When interstitial-site O at the 70° asymmetric boundary joining (10 6̄ 4̄ 1) and (8 6̄ 2̄ 9̄) grain surfaces in Ru (hcp) (site ranked 71 of 137 from the most stable by a learned potential, 0.99 solute atoms per nm²) is calculated with DFT-r2SCAN (remark: not checked against measurements), the segregation energy vs. lowest-energy bulk site in Ru (E_seg < 0: bound) is -1.10 eV.